DFT results

* amorphous Ge27Sb18Te55: r2SCAN with HSE06's shift (remark: a learned potential made the glass; this method failed a lab check: Tauc gap, between like materials) computed Tauc optical gap 0.418 eV